Simulation summary

Compound  Space group  Case  Theory  Mean lattice thermal conductivity in PBEsol at 600 K [W/(m K)]
scheelite-type BaWO4  I41/a  temperature: 600  Boltzmann equation in PBEsol  1.22